DFT results

Compound  Symmetry  Method  Remark  Energy of mixing from Fe3Co2Ni and Fe3Co2Pt in the Cmmm structure [meV/atom]
Co4Fe6NiPt  C2/m, monoclinic  BLYP  doubtful: it includes the strain energy of another functional's geometry  5.524